[PBE+D3(BJ)] trigonal vanadium tin sulfide (VSnS4) [P-3m1], uniaxial [1-100] strain of +1%: lattice constant a = 3.497 Å, unit-cell edge length c = 11.22 Å, density ρ = 4.187 g/cm3, average nearest-neighbor distance ⟨d_NN⟩ = 2.470 Å, shortest bond length from S to its first coordination sphere = 2.407 Å, maximum first-shell S–neighbour separation r_max = 2.540 Å